{"compound": "conversion of SiH2N(C(CH3)(NCH(CH3)2))(CH(CH3)2) adsorbed on Cu(111) into surface-bound SiHN(C(CH3)(NCH(CH3)2))(CH(CH3)2) and one hydrogen adatom", "method": "RPBE//rev-vdW-DF2", "remark": "not checked against measurements", "reaction energy E_rxn, non-interacting separate adsorbates [eV]": 0.03}
{"compound": "the aqueous cleavage of the Hf-O bond of Hf(OH)3-OZr(OH)3 (a cluster model of doped or mixed HfO2) by HF2⁻", "system": "3 further explicit waters, etchant at 1 mol/L, a path on which the metal first binds the new group", "method": "LC-ωPBE-D3(BJ)/SMD//B3LYP-D4", "remark": "this method missed its lab check; the metal has fewer neighbors than in many solids, so may react far more easily than its film; the metal may hold too few waters; ωB97M-V's barriers on metals are below measured ones; forms with a further bridge, which can be much lower, were left out", "effective activation Gibbs energy at 25 °C (maximum rise above the lowest preceding minimum, reactants included) [kJ mol⁻¹]": 56.9, "log10(k_Eyring/s⁻¹) per bond at 25 °C with 1 mol/L etchant": 2.8}